First-principles data

[HSE06 with spin-orbit coupling] HgSnAs2 (#122): separation of the Weyl points nearest the Fermi level by HSE06 = 0.00 Å⁻¹, log10 of the conduction electrons per cm³ at 300 K by HSE06 = 18.1